When CuAu4Pd3 (010) (space group C2/m, No. 12) (d_slab = 10.0 Å) is calculated with PBEsol, the E_vac − EF is 5.29 eV.
When the (0001) surface of Co3Ni2 (space group R-3m) (10.0 Å film) is calculated with N12, the E_vac − EF is 4.56 eV.
We ran r2SCAN on the (100) surface of BaScSn (space group P4/nmm) (5.0 Å film) and found that its E_vac − EF is 2.64 eV.
When a (100)-oriented film of In3Pd2 (about 11 Å thick, with magnesium in place of the outermost indium) is calculated with HSE06, the E_vac − EF is 3.66 eV.
We ran HSE06 on V3C2 (010) (space group Cmcm, No. 63) (d_slab = 9.3 Å) and found that its E_vac − EF is 4.72 eV.
We ran N12 on the (10-10) surface of Sr3PtGa3Ge2 (space group P-62m) (18.6 Å film) and found that its E_vac − EF is 2.38 eV.
When Al2ScSi (100) (space group I-4m2, No. 119) (d_slab = 3.9 Å) is calculated with HSE06, the E_vac − EF is 3.94 eV.
When the (11-20) surface of HfTaCN (space group P3m1) (4.6 Å film) is calculated with HSE06, the E_vac − EF is 3.86 eV.